Simulation summary

## ZnO in F-43m, at 6 GPa
PBEsol results
calculated smallest direct gap: 0.666 eV
expt.: ZnO (zinc blende, F-43m) at ambient pressure: band gap = 3.27 eV